With r²SCAN, we obtain for NbMnRh₆ [P4/mmm, #123] a mean Bader basin volume (Nb) of 11.7 Å³, a mean Bader basin volume (Mn) of 10.0 Å³ and a mean Bader basin volume (Rh) of 15.2 Å³. Calculations on TlYMgCl6 [P-31c] with r²SCAN+rVV10 yield a mean Bader basin volume (Tl) of 32.7 Å³, a mean Bader basin volume (Y) of 13.9 Å³, a mean Bader basin volume (Mg) of 5.5 Å³ and a mean Bader basin volume (Cl) of 34.0 Å³. With r²SCAN, we obtain for Ti₄Ta₂NbMo₂ [P1̄, #2] a mean Bader basin volume (Ti) of 12.0 Å³, a mean Bader basin volume (Ta) of 19.9 Å³, a mean Bader basin volume (Nb) of 20.2 Å³ and a mean Bader basin volume (Mo) of 22.2 Å³. Calculations on BaAuZn [P6₃/mmc, #194] with r²SCAN yield a mean Bader basin volume (Ba) of 28.0 Å³, a mean Bader basin volume (Au) of 33.6 Å³ and a mean Bader basin volume (Zn) of 22.0 Å³. Calculations on YF₃ [P6₃/m, #176] with r²SCAN yield a mean Bader basin volume (Y) of 11.5 Å³ and a mean Bader basin volume (F) of 13.3 Å³. With r²SCAN+rVV10, we obtain for C₁₂H₁₆Cu₂N₈ [Fdd2, #43] a mean Bader basin volume (Cu) of 14.3 Å³, a mean Bader basin volume (C) of 9.4 Å³, a mean Bader basin volume (N) of 14.0 Å³ and a mean Bader basin volume (H) of 6.3 Å³. With r²SCAN, we obtain for Ti₂AgZn [P4mm, #99] a mean Bader basin volume (Ti) of 14.0 Å³, a mean Bader basin volume (Ag) of 19.6 Å³ and a mean Bader basin volume (Zn) of 16.3 Å³. Calculations on Y4AuTe2Se [P2/m] with r²SCAN+rVV10 yield a mean Bader basin volume (Y) of 16.5 Å³, a mean Bader basin volume (Au) of 37.6 Å³, a mean Bader basin volume (Te) of 40.1 Å³ and a mean Bader basin volume (Se) of 32.8 Å³.